DFT results

Calculations on wurtzstannite Cu2HgGeS4 (+2.25% biaxial strain in the (010) plane, other dimensions held) with PBEsol yield a computed E_g of 0.00 eV. When unstrained Cu2HgGeS4 (high-temperature orthorhombic, Pmn21) is measured, the band gap is 1.6 eV.
With HSE06, we obtain for Sc4W3S (Cmmm) a computed E_g of 0.00 eV.